Computed values

| Compound | Symmetry | Method | Computed E_g [eV] |
|---|---|---|---|
| RbScHBP₂O₉ | #2 | DD-RSH-CAM with spin-orbit coupling | 10.18 |